With r2SCAN, we obtain for Ag3Ga6Mg (Cmc2_1, orthorhombic) a calculated bandgap energy of 0.00 eV.
Calculations on MgS2Zn (P3m1, trigonal) with HSE06 yield a calculated bandgap energy of 3.67 eV.